{"formula": "RbZnVF6", "sg": "Imma", "xc": "DFT-HSE06", "max abs(m) in V atomic spheres [μB]": 1.53}
{"formula": "Sr2PdSb3", "sg": "Pmm2", "xc": "r²SCAN+rVV10", "Bader volume averaged over Sr sites [Å³]": 20.8, "Bader volume averaged over Pd sites [Å³]": 27.8, "Bader volume averaged over Sb sites [Å³]": 36.9}